{"formula": "Nb6PtSn", "sg": "Pm-3", "xc": "r2SCAN", "reflectance at 450 nm [%]": 61, "reflectance at 550 nm [%]": 64, "reflectance at 633 nm [%]": 66, "reflectance at 650 nm [%]": 66}
{"formula": "rhombohedral FeCo₆", "sg": "No. 166", "xc": "r2SCAN", "reflectance at 450 nm [%]": 54, "reflectance at 550 nm [%]": 49, "reflectance at 633 nm [%]": 48, "reflectance at 650 nm [%]": 50}
{"formula": "monoclinic V₂Ru₅Ir", "sg": "No. 8", "xc": "r2SCAN", "reflectance at 450 nm [%]": 70, "reflectance at 550 nm [%]": 68, "reflectance at 633 nm [%]": 66, "reflectance at 650 nm [%]": 65}
{"formula": "monoclinic La₄Ag₂Au₅", "sg": "No. 10", "xc": "r2SCAN", "reflectance at 450 nm [%]": 44, "reflectance at 550 nm [%]": 55, "reflectance at 633 nm [%]": 61, "reflectance at 650 nm [%]": 62}
{"formula": "monoclinic Sc₅GeO₅", "sg": "No. 12", "xc": "r2SCAN", "reflectance at 450 nm [%]": 26, "reflectance at 550 nm [%]": 22, "reflectance at 633 nm [%]": 20, "reflectance at 650 nm [%]": 19}
{"formula": "monoclinic Rh₇Ga₃", "sg": "No. 12", "xc": "r2SCAN", "reflectance at 450 nm [%]": 64, "reflectance at 550 nm [%]": 65, "reflectance at 633 nm [%]": 65, "reflectance at 650 nm [%]": 65}
{"formula": "VWRu2", "sg": "P4/mmm", "xc": "r2SCAN", "reflectance at 450 nm [%]": 62, "reflectance at 550 nm [%]": 63, "reflectance at 633 nm [%]": 62, "reflectance at 650 nm [%]": 63}
{"formula": "tetragonal V₂FeNi", "sg": "No. 123", "xc": "r2SCAN", "reflectance at 450 nm [%]": 52, "reflectance at 550 nm [%]": 53, "reflectance at 633 nm [%]": 55, "reflectance at 650 nm [%]": 55}
{"formula": "trigonal Y₃Ag₂Au", "sg": "No. 164", "xc": "r2SCAN", "reflectance at 450 nm [%]": 32, "reflectance at 550 nm [%]": 40, "reflectance at 633 nm [%]": 53, "reflectance at 650 nm [%]": 56}
{"formula": "orthorhombic diyttrium carbide (Y₂C)", "sg": "No. 63", "xc": "r2SCAN", "reflectance at 450 nm [%]": 33, "reflectance at 550 nm [%]": 36, "reflectance at 633 nm [%]": 39, "reflectance at 650 nm [%]": 39}
{"formula": "monoclinic Ti₂Nb₅Mo₄", "sg": "No. 12", "xc": "r2SCAN", "reflectance at 450 nm [%]": 57, "reflectance at 550 nm [%]": 59, "reflectance at 633 nm [%]": 62, "reflectance at 650 nm [%]": 62}
{"formula": "orthorhombic Co₃Ga₂Ge₂", "sg": "No. 71", "xc": "r2SCAN", "reflectance at 450 nm [%]": 41, "reflectance at 550 nm [%]": 45, "reflectance at 633 nm [%]": 47, "reflectance at 650 nm [%]": 48}